DFT results

Q: What does PET-MAD-S 1.6 (machine-learned potential) give for triclinic Sr$_2$Te$_3$ (strontium telluride) (space group P-1) (remark: without LO-TO splitting)?
A: The maximum zone-center phonon frequency (no LO-TO splitting) is 133 cm-1.

Task: estimate the HSE06 result for orthorhombic InGaPAs (space group Pmm2) (-0.8% biaxial strain in the (001) plane).
Answer: length of lattice vector a 4.042 Å, cell parameter along the b axis 4.050 Å, cell parameter along the c axis 17.58 Å, density 5.028 g/cm³, average nearest-neighbour interatomic distance 2.461 Å and minimum distance from In to its nearest neighbors 2.535 Å

Q: What does LDA give for monoclinic Mo$_4$ZrSTe$_9$ (space group Cm)?
A: The DOS near E$_F$ (about ±0.4 eV) is 0.393 states/eV per atom.

Q: What does vdW-DF2 give for orthorhombic PuCoC$_2$ (plutonium cobalt carbide) (space group Amm2) (+2.25% biaxial strain in the (001) plane)?
A: The DOS near E$_F$ (about ±0.2 eV) is 1.475 states/eV per atom, the average Fermi velocity is 0.871 10⁵ m/s, the electron spin polarization in an energy window around E$_F$ is 90.21 % and the maximum site-projected spin moment is 5.088 μ_B.

Task: estimate the rVV10 result for C10H15N3O8 (space group P1) (remark: doubtful).
Answer: electron effective mass m* 4.36 m₀

Task: estimate the r2SCAN result for monoclinic Ag$_2$CdS$_2$ (silver cadmium sulfide) (space group P2$_1$/c).
Answer: E$_{form}$ -0.30 eV/atom

Q: What does PBEsol give for orthorhombic intermetallic FeCo$_{10}$Ni (space group Pmm2)?
A: The DOS near E$_F$ (about ±0.4 eV) is 1.042 states/eV per atom, the electron spin polarization in an energy window around E$_F$ is -43.50 %, the modulus of rigidity (Hill average) is 109.9 GPa, the isotropic Young's modulus in the Voigt–Reuss–Hill (VRH) scheme is 285.4 GPa, the maximum site-projected spin moment is 2.436 μ_B and the Poisson's ratio (Hill) is 0.299.

Task: estimate the EAM (force field) result for monoclinic intermetallic AgCu$_3$ (space group C2/m) (-1.2% biaxial strain in the (001) plane).
Answer: E(ε) − E(0) 1.964 meV/atom and direction-averaged in-plane stress σ$_{ip}$ (positive for tension) -1.988 GPa

Task: estimate the r2SCAN result for tetragonal Al$_2$SnSe (aluminum tin selenide) (space group I-42d).
Answer: mean atomic volume 26.8 Å^3/atom

Q: What does MACE-MPA-0 (machine-learned potential) give for orthorhombic intermetallic Zn$_2$GaMg (space group Pmma) (-1% uniaxial strain along [001])?
A: The mean atomic volume is 17.2 Å^3/atom.

Q: What does MACE-MPA-0 (machine-learned potential) give for tetragonal NaGeO (space group I4/mmm) (remark: without LO-TO splitting)?
A: The maximum zone-center phonon frequency (no LO-TO splitting) is 706 cm-1.

Q: What does PBEsol+D3(BJ)-ATM give for tetragonal intermetallic PuAl (space group P4/mmm)?
A: The mean atomic volume is 17.8 Å^3/atom.

Task: estimate the evGW0@r2SCAN result for C12H24N2S2 (space group P-1).
Answer: calculated band-gap energy 4.92 eV

Q: What does r2SCAN+rVV10 give for monoclinic In$_2$TiSe$_3$ (indium titanium selenide) (space group P2$_1$/m)?
A: The mean distance d$_{avg}$ of the 6 nearest atoms from the Ti site is 2.599 Å.

Task: estimate the DD-PBE0 result for BaNiO3 (barium nickelate) (space group P63mc).
Answer: calculated E$_g$^dir 2.959 eV

Q: What does HSEsol give for Rh7Ag (space group Fm-3m)?
A: The calculated band-gap energy is 0.00 eV.